Simulation summary

We ran revPBE on Al and found that its bulk modulus K is 77 GPa. As measured, it has a bulk modulus of 75 GPa (pure, soft).